compound	system	functional	remark	result
initially bare Si(100), with buckled dimers (p(2×2)), after adding 13.5 F per nm²	one impact of a neutral 25 eV H atom, incident along the normal, on a line that passes 0.72 Å from F 1.0 Å above the top and 1.81 Å from Si 0.2 Å below the top, slab at 0 K, depths below the host's highest atom, negative above it	r2SCAN molecular dynamics	one trajectory, not a mean	kinetic energy of the projectile at t = 5.7 fs 23.51 eV; kinetic energy of the projectile at t = 6.6 fs 23.57 eV; kinetic energy of the projectile at t = 12.5 fs 9.77 eV; kinetic energy of the projectile at t = 15.4 fs 23.29 eV; kinetic energy of the projectile at t = 25.3 fs 21.10 eV; kinetic energy of the projectile at t = 34.7 fs 21.50 eV
clean Mo(110) surface	one impact of a neutral 25 eV H atom, projectile launched perpendicular to the surface, aimed to miss top-layer molybdenum by 0.87 Å and molybdenum 2.1 Å deep by 0.84 Å, 0 K substrate, depths taken from the highest host atom, negative above it	r2SCAN molecular dynamics	one trajectory, not a mean; leaves out the loss to the electrons, which may be larger	kinetic energy of the projectile at t = 5.6 fs 25.87 eV; kinetic energy of the projectile at t = 6.5 fs 25.29 eV; kinetic energy of the projectile at t = 17.6 fs 2.34 eV; kinetic energy of the projectile at t = 30.5 fs 15.86 eV; kinetic energy of the projectile at t = 43.9 fs 18.31 eV; kinetic energy of the projectile at t = 56 fs 23.84 eV
a-SiO2 (free OH areal density 1.4 nm⁻²)	one impact of a neutral 35 eV Ar atom, normally incident, aimed 0.34 Å from O at depth 0.6 Å and 1.46 Å from Si at depth 1.2 Å, substrate temperature 0 K, depths relative to the highest substrate atom, negative above it	r2SCAN molecular dynamics	the total energy wasn't well conserved; one trajectory, not a mean; a learned potential made the glass	kinetic energy of the projectile at t = 1 fs 35.01 eV; kinetic energy of the projectile at t = 6 fs 34.83 eV; kinetic energy of the projectile at t = 11 fs 32.88 eV; kinetic energy of the projectile at t = 16.5 fs 22.01 eV; kinetic energy of the projectile at t = 17.8 fs 18.45 eV; kinetic energy of the projectile at t = 25.4 fs 6.88 eV